Computed values

the aqueous reaction HCl + Al(OH)2(NHAl(OH)2(H2O))(H2O) → Al(OH)2(NH2)(H2O) + AlCl(OH)2(H2O) (undissociated molecules at 1 mol/L in pure water, no explicit solvent) was studied in DLPNO-CCSD(T)/CBS//B3LYP-D4 plus ωB97M-V/SMD solvation (remark: checked against only a few measurements), where its Gibbs energy of reaction at 25 °C equals -76.2 kJ/mol. the gas-phase dissociative electron attachment e⁻ + AlMe2(OEt) → AlMe(OEt)⁻ + CH3 was studied in B2GP-PLYP-D3(BJ)//ωB97X-D3(BJ) (remark: not checked against measurements), where its thermochemical threshold energy at 0 K equals 2.42 eV.